Calculated properties

Q: What does B2GP-PLYP-D3(BJ)//ωB97X-D3(BJ) give for the gas-phase dissociation IrCp(vtms) → Ir(vtms) + Cp (vtms: vinyltrimethylsilane) (remark: not checked against measurements)?
A: The bond strength (BDE, 0 K) is 4.46 eV.

Task: estimate the RPBE on rescaled r²SCAN geometries result for N trapped at a vacancy of Ir in IrO2 [P42/mnm] (N next to 1 O, host O displaced off the lattice sites, including the vacancy's formation, N taken from NH3 with release of H2, removed Ir referred to the pure element) (remark: not checked against measurements).
Answer: dissolution energy neglecting zero-point vibrations 4.71 eV and solution energy including r2SCAN zero-point energy 4.36 eV

Q: What does r2SCAN give for V_O+NH near the interface of amorphous HfO₂ on amorphous In₂O₃ (depth in a-In₂O₃ = 0.6 Å, relative to interface 1) (remark: one site in one model; the passivant doesn't stay bonded at the defect; this method missed its lab check)?
A: The relaxed O-H bond length, charge +6 is 0.968 angstrom, the oxygen–hydrogen harmonic stretching wavenumber, charge state +6 is 3715 cm^-1, the anharmonic O-H stretch vibration wavenumber, q = +6 is 3536 cm^-1, the harmonic O-D stretch wavenumber at charge state +6 is 2705 cm^-1 and the anharmonic stretch wavenumber of the O-D bond, charge +6 is 2609 cm^-1.

Task: estimate the binary-encounter-Bethe (BEB) theory on Hartree-Fock orbitals with an ωB97M-V threshold result for gaseous IrCp(CO)(thf) (name: carbonyl(cyclopentadienyl)(tetrahydrofuran)iridium) (remark: not checked against measurements).
Answer: Maxwellian electron-impact ionization rate coefficient at Te = 2 eV 2.1e-15 m³/s, Maxwellian electron-impact ionization rate coefficient at Te = 3 eV 1.1e-14 m³/s, Maxwellian electron-impact ionization rate coefficient at Te = 5 eV 5e-14 m³/s and Maxwellian electron-impact ionization rate coefficient at Te = 10 eV 2.3e-13 m³/s

Task: estimate the r²SCAN with semicore states result for a Ga atom (bonded to 4 O at 1.82 to 1.88 Å) (the highest in coupling of 3 such) in amorphous Ga-Zn oxide (Ga:Zn = 1:1) (defect-free, quenched sample 5) (remark: such values missed their lab check; a learned potential made the glass).
Answer: C_Q (e²qQ/h) of ⁷¹Ga 10.4 MHz

Q: What does r2SCAN give for vanadium on the silicon site at the undissociated screw dislocation in Si [Fd3̄m] (Burgers vector 1/2⟨110⟩, line along ⟨110⟩, core structure: glide set, reconstructed with a double period, one defect per 15.4 Å of line)?
A: The nearest-neighbor distance of V at the dislocation core, charge state -1 is 2.35 angstrom, the q_Löwdin(V) at the dislocation core, defect charge q = -1 is 0.69 e, the Hirshfeld moment on the V atom at the dislocation core (q = -1) is 1.80 μB, the separation between the most favourable binding site and the centre of the dislocation core in charge state -1 is 0.7 angstrom and the ΔV/V (Voronoi) of its most favorable site in the clean core (q = -1) is 4.5 %.

Task: estimate the HSE06 ΔSCF on r²SCAN+rVV10 geometries result for a surface Ga atom (bonded to 4 O, and to Cl of the adsorbate; 0.3 Å below the adsorbate-free surface's top heavy atom) beside reacted HfCl4 (split into Cl3Hf (on Ga and O) and Cl (on Ga)) on bare β-Ga2O3(010) (coverage 0.73 per nm²) (remark: its lab check passed, but had no case like this; the surface is metastable, as it has a lower form; its calibration, in a metal, may not carry over; other products may be lower).
Answer: Ga 2p3/2 binding energy (referenced to the vacuum level of the adsorbate-free surface, calibrated to one measured line) 1123.35 eV

Q: What does r²SCAN+rVV10 give for the reaction Ga(Me2amd)2* + F* → Ga vacancy + GaF(Me2amd)2(g) (Me2amd = N,N'-dimethylacetamidinate) at a top Ga atom (originally bonded to 6 F) on GaF₃(011̄2) surface at a six-coordinate site (cell area 2.01 nm²) (remark: not checked against measurements; a state may be metastable)?
A: The energy required for desorption of the etch product is 5.36 eV.

Task: estimate the r2SCAN result for substitutional Zn on the Al site at the Al-core 90° Shockley partial in AlAs [F4̄3m] (Burgers vector 1/6⟨112⟩, line along ⟨110⟩, glide plane (111), core structure: glide set, with the double-period reconstruction, one defect per 16.1 Å of line) (remark: this method missed its lab check in Si; includes the potential of a charged line, which depends on the cell).
Answer: segregation energy from the bulk (charge state -1) to the dislocation core (charge state +1), Fermi level at mid-gap, sign chosen so that positive means attraction 0.69 eV and defect–dislocation interaction energy at defect charge q = -1, with attraction counted as positive -0.12 eV

Task: estimate the r²SCAN on HSE06 geometries result for Co on Ti's site in anatase TiO2 [I41/amd] (charge -1, spin 2, about Cs symmetry, nucleus: O with 2 Ti at 1.86 to 1.94 Å and 1 Co at 1.99 Å, 1.99 Å from the atom with the most spin, mean of 2 alike) (remark: in a test radical the isotropic part was over 25% off the all-electron value).
Answer: ¹⁷O Fermi contact term -18.1 MHz and anisotropic ¹⁷O hyperfine coupling constant b (A∥ = a + 2b) -2.88 MHz

Q: What does rev-vdW-DF2 on r²SCAN+rVV10 geometries give for one He atom in Hf₂Si₂O₅N₂ (amorphous) (at one cell's bottleneck, in a ring of 1 Hf, 5 Si, 4 N and 2 O atoms, centred 1.98 Å from the nearest atom of the undisturbed glass, closest contact He to O 2.17 Å) (remark: not checked against measurements; a learned potential made the glass)?
A: The ETS − E_gas for permeation (TS: highest point of the easiest path through the glass, gas: free-gas reference state) is 0.63 eV and the activation energy for diffusion, from the most stable site to the top of the easiest path through the glass is 0.59 eV.

Task: estimate the r2SCAN result for an In atom (bonded to 5 O and 1 H; to 6 O without the defect; 1.96 Å from the defect) at an O vacancy holding two H (charge 0; as two H on metals; the missing O was bonded to 3 In and 1 Zn; nearest metals In at 2.0 Å, Zn at 2.1 Å, In at 2.2 Å, In at 2.3 Å and Zn at 3.6 Å) in amorphous mixed oxide of indium, gallium and zinc in the atomic proportions 2:1:2 (remark: such values missed their lab check, which had only other elements; a learned potential made the glass).
Answer: C_Q(¹¹⁵In) 204 MHz and asymmetry parameter η of the electric field gradient tensor 0.15

Q: What does PBEsol give for Si diffusion along the (202̄1)[12̄10] symmetric tilt grain boundary in hcp Ru (remark: the same calculation in r2SCAN missed its lab check)?
A: The energy change on segregation from the lowest-energy site in bulk Ru (negative if energetically favourable) is -0.68 eV.

Task: estimate the optB86b-vdW on r²SCAN geometries result for vacancy-mediated antimony diffusion in RhAl [Pm3̄m] (at an Al lattice site with a paired Al vacancy, rich limits bounded by the pure elements or by spontaneously forming vacancies, no competing compounds included) (remark: the same calculation in r2SCAN missed its lab check; an upper bound; diffusion in real samples may be far faster).
Answer: diffusion activation energy at the equilibrium vacancy concentration under Rh-rich conditions 1.44 eV and diffusion activation energy at the equilibrium vacancy concentration under Al-rich conditions 3.17 eV

Q: What does LAK on r²SCAN geometries give for hexagonal GaN (P63mc) in which Cl substitutes for 1.39% of the N (dopant concentration 6.1×10²⁰ cm⁻³) (without spin-orbit coupling, periodic arrangement of neutral dopant atoms, undoped bulk r2SCAN cell dimensions) (remark: not checked against measurements)?
A: The EF − EC is 1.298 eV.

Task: estimate the ωB97M-V/SMD//B3LYP-D4 result for the first transition state for breaking the Si-N bond between Si(OH)₃ and NH₂ in a SiN cluster model by F⁻ in aqueous solution (6 further explicit waters, etchant at 1 mol/L, associative path; at this point: Si-F forms).
Answer: Si(central)–N(leaving) Wiberg index 0.47, IAO-derived charge of the silicon center 1.85 e, net atomic charge of the leaving N from IAO population analysis -0.78 e and Wiberg bond index of the forming Si–F bond 0.18

Task: estimate the LAK on r²SCAN geometries result for a Ga atom (bonded to 4 O; 2.52 Å from the defect) at an O vacancy holding one H (charge -1; as H on metal; the missing O was bonded to 3 In and 1 Zn; nearest metals In at 1.8 Å, In at 2.1 Å, Zn at 2.2 Å, In at 2.3 Å and Ga at 3.2 Å) in amorphous In-Ga-Zn oxide (In:Ga:Zn = 2:1:1) (remark: such values missed their lab check; a learned potential made the glass; it may ionize in a larger cell; metals trap two of the electrons, and in HSE06 such forms are almost never as stable as charge +1).
Answer: C_Q (e²qQ/h) of ⁷¹Ga 16.7 MHz

Task: estimate the harmonic transition-state theory on RPBE//rev-vdW-DF2 result for the reaction Al(CH3)3* → Al(CH3)2* + CH3* on Rh(211) precovered with 5.6 Cl per nm² (1.07 nm² cell) (remark: a bond is so stretched that an adsorbate may be little more than its pieces; an adsorbed state may be short-lived; it may split as it lands; the saddle has no imaginary mode on a rigid slab; the layer rearranges into a higher form than its reference, and a lower one may exist; may be too fast, as any rise to the separated fragments isn't counted; the reactant is unbound in this method, so this means little).
Answer: log₁₀ of the forward rate constant kf (s⁻¹) at 200 °C 11.8, log₁₀ of the forward rate constant kf (s⁻¹) at 300 °C 12.0 and log₁₀ of the forward rate constant kf (s⁻¹) at 400 °C 12.1

Q: What does LAK on r²SCAN geometries give for a Zn atom (bonded to 4 O; 3.88 Å from the defect) at an O vacancy (charge 0; the missing O was bonded to 3 Ga; nearest metals Ga at 1.6 Å, Ga at 1.7 Å, Zn at 3.4 Å, Zn at 3.4 Å and Ga at 3.5 Å) in non-crystalline Ga-Zn oxide of metal composition Ga:Zn = 2:1 (remark: such values missed their lab check; a learned potential made the glass; includes a lasting rearrangement of the glass)?
A: The ⁶⁷Zn quadrupole coupling constant (C_Q) is 20.1 MHz.

Task: estimate the r2SCAN result for an In atom (bonded to 6 O; to 7 O without the defect; 2.93 Å from the defect) at interstitial H (charge -1; as a hydroxyl; nearest metals Zn at 2.4 Å, In at 2.6 Å, In at 2.6 Å, In at 2.7 Å and In at 2.9 Å) in amorphous In-Zn oxide (In:Zn = 5:1) (remark: not checked against measurements; a learned potential made the glass; metals trap two of the electrons, and in HSE06 such forms are almost never as stable as charge +1; includes a lasting rearrangement of the glass; without the cell's charged background, about 0.2 eV higher per unit of positive charge; with the core hole its sign may differ).
Answer: initial-state In 1s core-level binding energy shift relative to the In average in the defect-free film -0.10 eV and initial-state In 1s core-level shift (CLS) from the same atom's binding energy in the pristine structure -0.35 eV

Q: What does r²SCAN with a full core hole give for an O atom (neighbours Zn at 2.03 Å (which has 4 O), In at 2.10 Å (5 O), Zn at 2.10 Å (4 O), In at 2.20 Å (5 O)) in amorphous In-Zn oxide (In:Zn = 1:1) (defect-free, quenched sample 7, 1 eV broadening, energy scale calibrated to ZnO's measured peak) (remark: such values missed their lab check; a learned potential made the glass)?
A: The O K-edge onset energy (σ = 0.25 Mb) is 531.51 eV, the centroid energy of the O K-edge absorption spectrum between 528 and 548 eV is 538.55 eV, the O K-edge XAS peak position (1st of 4 peaks) is 533.8 eV, the photon energy of O K-edge absorption peak 2 of 4 is 535.5 eV, the O K-edge absorption peak energy (3rd of 4 peaks) is 539.8 eV and the energy of the 4th of 4 peaks in the oxygen K-edge X-ray absorption spectrum is 545.3 eV.

Task: estimate the r2SCAN result for F on O's site in amorphous Ga-Zn oxide (Ga:Zn = 1:5) (at an O site originally bonded to Ga at 1.82 Å, Zn at 1.94 Å, Zn at 2.07 Å, Zn at 2.11 Å) (remark: a learned potential made the glass; not checked against measurements; one site in one model).
Answer: Fermi level, counted upwards from the conduction band minimum, at which the ion takes two electrons and parts into a neutral O vacancy and a distant ion (charge +1) 0.54 eV

Task: estimate the harmonic transition-state theory on rev-vdW-DF2 result for fluorine-assisted abstraction Si₂H₆* + F* → SiH₃SiH₂* + HF* on Mo(321) precovered with 10.8 F per nm² (A = 1.11 nm²) (remark: this method missed its lab check on clean surfaces' barriers; an adsorbed state may be short-lived; the barrier may be far too high, as the path may not begin at the reactant's lowest pose).
Answer: log10 of the reverse rate coefficient in s⁻¹ per surface site at 300 °C, for unit coverages of the reacting species -0.7

Q: What does r2SCAN give for an oxygen-site vacancy paired with yttrium-site aluminum in cubic Y₂O₃ [Ia3̄] (charge -2, C1 symmetry, local vibrational mode: the highest of 2, mainly a stretch of O-Al) (remark: may lie within the host's longitudinal optical band)?
A: The fraction of the mode's kinetic energy on an O atom 1.83 Å from the defect's Al (larger fraction of 2 such atoms) is 0.31, the proportion of the vibrational mode's kinetic energy localised on the aluminum of the defect is 0.15, the mode KE fraction on one nearby O is 0.10 and the kinetic energy distribution (KED) fraction for the more weakly contributing of 2 O atoms located 1.83 Å from the defect Al is 0.07.

Q: What does r²SCAN+rVV10 give for an isolated W adatom on Ta(110) with 25% Pb in the top layer (remark: the adatom is metastable, as it's lower once it enters or rearranges the surface; the added element's arrangement is assumed)?
A: The adatom–surface-atom exchange energy is -0.249 eV.

Q: What does transition-state theory on HSE06-D3(BJ)//r²SCAN+rVV10 give for the etch step (*Ge)GeHF2 + HF(g) + H2O(g) → *GeH + GeHF3(g) + H2O(g) (HF breaking the last Ge-Ge back bond, with H2O as the proton's relay) on slab of Ge(111) whose top-layer atoms are each capped with one H (in-plane cell area of 1.25 nm²) (remark: r2SCAN+rVV10 missed its lab check on barriers; a lower path may exist)?
A: The log₁₀ of the surface reaction rate constant k (s⁻¹) from the adsorbed state at 25 °C is -17.8, the log₁₀ of the surface reaction rate constant k (s⁻¹) from the adsorbed state at 250 °C is -5.1 and the log₁₀ of the surface reaction rate constant k (s⁻¹) from the adsorbed state at 600 °C is 1.7.

Task: estimate the HSE06 result for interstitial nitrogen paired with aluminum-site hafnium in AlN (charge +1, spin 1/2, about C1 symmetry, nucleus: Al with 4 N at 1.86 to 1.89 Å, 5.21 Å from the atom with the most spin) (remark: the isotropic part lacks core polarization).
Answer: isotropic ²⁷Al HFCC 5.88 MHz and ²⁷Al dipolar hyperfine coupling b (A∥ = a_iso + 2b) 0.84 MHz

Q: What does r2SCAN give for an O atom (bonded to 2 Ga and 1 Zn; 2.75 Å from the defect) at an O vacancy holding one H (charge -1; as H on metal; the missing O was bonded to 2 Ga and 1 Zn; nearest metals Zn at 1.8 Å, Ga at 1.9 Å, Ga at 2.1 Å, Zn at 2.7 Å and Ga at 3.4 Å) in non-crystalline Ga-Zn oxide of metal composition Ga:Zn = 1:2 (remark: not checked against measurements; a learned potential made the glass; metals trap two of the electrons, and in HSE06 such forms are almost never as stable as charge +1; without the cell's charged background, about 0.2 eV higher per unit of positive charge; with the core hole its sign may differ)?
A: The initial-state O 1s core-level binding energy shift relative to the O average in the defect-free film is 0.06 eV and the initial-state O 1s core-level shift (CLS) from the same atom's binding energy in the pristine structure is 0.12 eV.

Q: What does HSE06 on r²SCAN geometries give for an O atom (bonded to 1 In and 3 Zn; 3.10 Å from the defect) at interstitial H (charge +1; as a hydroxyl; nearest metals Zn at 2.4 Å, Zn at 2.4 Å, Zn at 2.5 Å, Zn at 2.8 Å and Zn at 2.8 Å) in non-crystalline In-Zn oxide of metal composition In:Zn = 1:5 (remark: such values missed their lab check; a learned potential made the glass)?
A: The ¹⁷O quadrupolar coupling constant C_Q is 1.51 MHz.

Q: What does r²SCAN on HSE06 geometries give for hydrogen at an interstitial site paired with hafnium-site niobium in monoclinic HfO₂ (charge +1, spin 1/2, about C1 symmetry, nucleus: Hf with 7 O at 2.04 to 2.24 Å, 3.52 Å from the atom with the most spin) (remark: hardly checked against measurements for such a metal; the isotropic part lacks core polarization)?
A: The isotropic hyperfine coupling constant of ¹⁷⁷Hf is 11.6 MHz and the ¹⁷⁷Hf anisotropic hyperfine parameter b (A∥ = a + 2b) is 0.43 MHz.

Task: estimate the r2SCAN result for boron interstitial migration in Ta₄N₅ [I4/m] (top saddle of the [001] path, B neighbours: 1 N, N relaxed off ideal sites).
Answer: B Bader charge 0.39 e and Bader atomic volume of boron 7.2 Å³

Task: estimate the r2SCAN result for Mg at the coincidence interface of Ir(111) with Ti-terminated TiN(111) (substituting on the most open Ir site, one solute atom per 1.02 nm², matched at 16:13 surface cells, rotated by 13.9°, TiN strained by 0.8% and 0.8%) (remark: not checked against measurements; an idealized interface, with no sites tried inside the TiN).
Answer: segregation energy from substitutional solution in bulk iridium (negative when the solute is bound) 0.87 eV